We ran r2SCAN on wurtzite-stannite Cu2ZnGeS4 in Pmn21 and found that its lattice thermal conductivity in its best direction at 300 K by the Boltzmann equation in r2SCAN is 9.27 W/(m K).
When a (40-1)-oriented surface of P2TeSe2 in C2/m is calculated with r²SCAN+rVV10, the surface energy is 0.26 J/m².
When a (101)-oriented surface of GaZn7Ca2 in Amm2 is calculated with r2SCAN, the surface energy is 0.96 J/m².
When Sc5O6 in C2/m is calculated with phonons alone in r²SCAN, at 300 K, the mean free path of electrons at 300 K in r2SCAN is 6.8 nm.
We ran r²SCAN+U on KV(HPO4)(PO4) in Pc and found that its volume is 12.9 Å³ per atom.
We ran r2SCAN on LaZrO2N in Pnma and found that its density is 6.51 g/cm³, its energy above competing phases is 19 meV/atom and its cohesive energy is 7.06 eV/atom.
We ran r²SCAN+rVV10 on the (20-21) surface of TlNb6Te3S5 in P-6 and found that its surface energy is 0.98 J/m².
We ran r2SCAN on a (100)-oriented surface of Pd15ZrMg4 in P4/mmm and found that its surface energy is 1.63 J/m².
We ran Boltzmann equation in r²SCAN on GdCa4Se5 in I4/m (temperature: 300) (remark: without scattering by electrons or spins; metallic, and in good metals electrons carry most of the heat; the lattice part leaves out scattering by electrons, so may be too high) and found that its mean lattice thermal conductivity at 300 K by the Boltzmann equation in r2SCAN is 9.79 W/(m K), its lattice thermal conductivity in its worst direction at 300 K by the Boltzmann equation in r2SCAN is 8.69 W/(m K) and its ratio of the best direction's lattice thermal conductivity to the worst's at 300 K by the Boltzmann equation in r2SCAN is 1.38.
When orthorhombic CaGe2O5 is calculated with r²SCANh, the magnetic moment is 0.00 μB per atom.
When the (01-18) surface of Au4Cd10As in R3m is calculated with r2SCAN (remark: perhaps lowered by a distortion), the surface energy is 0.51 J/m².
We ran r2SCAN on a (110)-oriented surface of B2 cobalt monoaluminide and found that its surface energy is 2.39 J/m².
When Sc7In3 in Immm is calculated with r2SCAN, the volume is 23.2 Å³ per atom.
When Mo2Ca3O7 in Cmc2_1 is calculated with r2SCAN, the computed band gap is 0.45 eV.
We ran r²SCAN+rVV10 on kusachiite (bismuth cuprate) and found that its computed least direct gap is 1.36 eV.
We ran r2SCAN on perovskite lanthanum lutetium oxide and found that its magnetic moment is 0.00 μB per atom.
We ran r2SCAN on alpha-nickel(II) molybdate and found that its density is 4.99 g/cm³, its energy above competing phases is -69 meV/atom and its cohesive energy is 5.45 eV/atom.
When MgAs2 in I4_122 is calculated with r2SCAN, the formation energy is -0.42 eV per atom.
We ran phonons at Γ and the response to a field (r²SCAN) on MgIn2O4 in P4122 (temperature: 900, bands: hse06, carriers: electrons, doping: 19) and found that its static permittivity, as AMSET was given it is 10.1 and its polar phonon's effective energy is 66 meV.
We ran r2SCAN on MnIr2 in Cm and found that its mean ε2 of the transitions between bands from 800 to 2500 nm is 66.5, its mean absorption of a small sphere in water from 700 to 1350 nm is 3.2 μm² per μm³ and its mean absorption of a small sphere in water from 400 to 700 nm is 9.2 μm² per μm³.
When La7Pb3O2 in Cmmm is calculated with r²SCAN, for the best-conducting or the mean polarisation (remark: above a zero of ε1 at 1.03 eV that is too damped to count), the energy of the lowest plasmon for the best-conducting or the mean polarisation is 8.30 eV.
When a (111)-oriented surface of CoMnB3 in Cmcm is calculated with r2SCAN, the surface energy is 2.02 J/m².
We ran r2SCAN on the (0001) surface of SrBe3O4 in P-62c and found that its surface energy is 0.96 J/m².
When Ge2Te3 in P-31m is calculated with r2SCAN, the formation energy is -0.03 eV per atom.
When Cd4Se3S in Pmn21 is calculated with perturbation theory (r²SCAN), the electronic permittivity, as AMSET was given it is 6.1.
When CoTe in P63/mmc is calculated with r²SCAN+rVV10, the shear modulus is 48 GPa and the Young's modulus is 122 GPa.
We ran r2SCAN on Hf3C2O in C2/m and found that its bulk modulus is 233 GPa.
We ran r2SCAN on La3O3Se in R-3 and found that its magnetic moment is 0.00 μB per atom.
When MgCu2GeSe4 in I-42m is calculated with r²SCAN+rVV10, the density is 5.02 g/cm³, the energy above competing phases is 23 meV/atom and the cohesive energy is 3.68 eV/atom.
When chalcopyrite magnesium germanium diarsenide is calculated with derived from AMSET without the carriers' screening of phonons (r²SCAN's bands fitted to HSE06's, with spin-orbit coupling), and from the phonons' Boltzmann equation (r²SCAN), the peak figure of merit with electrons at 300 K for the calculated lattice is 0.0141.
When ordered SnTe0.5Se0.5 in Pm is calculated with r²SCAN+rVV10, the width of the hyperbolic range of photon energy is 0.00 eV, the chroma C* is 7, the lightness L* is 84, the redness a* is -3, the yellowness b* is 6 and the share of sunlight that a flat surface absorbs is 40 %.
When a (001)-oriented surface of InCu2Y2 in P4/mbm is calculated with r2SCAN, the surface energy is 1.35 J/m².